PET-OMat-S (machine-learned potential) predicts that Ga6AlInP6As2 (P1) has a ΔE_mix vs. Cm Ga₃AlP₃As and Cm Ga₃InP₃As of 1.428 meV per atom.